First-principles data

1. amorphous SiO2 with 4.1 OH per nm², reaction O-H* + Hf(MeCp)2Me(OMe) → O-Hf(MeCp)2Me* + MeOH (Hf(MeCp)2Me(OMe) = methoxo(methyl)bis(methylcyclopentadienyl)hafnium) at a full inhibitor layer of butylphosphonic acid (bound by BuPO3H2 + OH* → PC4H10O3* + H2O; 3.4 per nm²), 1.45 nm² cell: r2SCAN+rVV10 (remark: not checked against measurements; a spectator ligand has slipped on or left its metal; one patch of a glass that a learned potential made; the slab has a lower form) energy of the adsorbed products relative to the separated reactants 2.30 eV
2. amorphous HfO2 with 6.7 OH per nm², reaction [C6H13S]* + HfCp(NMe2)3 → NMe2* + [C6H13S]Hf(C5H5)(NMe2)2 (HfCp(NMe2)3 = (cyclopentadienyl)tris(dimethylamido)hafnium) at a full inhibitor layer of hexanethiol (bound by HexSH + OH* → C6H13S* + H2O; 4.2 per nm²), 1.19 nm² cell: ωB97M-V//r2SCAN+rVV10 (remark: not checked against measurements; one patch of a glass that a learned potential made; other bonds change too; the separated products may be too high) overall reaction energy, separated reactants to separated products 1.03 eV
3. a-SiCN:H (39 at.% H, Si36N22C28H54), reaction Si-H + CH3OH → Si-OCH3 + H2 of one molecule with one Si-H bond, at one 1.49 Å bond picked for a low product, with the attacked Si bonded to 1 H, 1 N and 2 C, and the leaving H to 1 Si: r2SCAN+rVV10 (remark: this method missed its lab check on reaction energies; the glass is a bond-switching model) ΔE_rxn (vs. free molecule + empty glass, by-product removed to the gas phase, negative = favourable) -1.27 eV
4. the reaction Al(C2H5)Cl2* → AlCl2* + C2H5* on Al/Sc-terminated Al3Sc(111): optB88-vdW//rev-vdW-DF2 (remark: this method puts whole depositions too far uphill) Δ_rE for separately adsorbed species 0.27 eV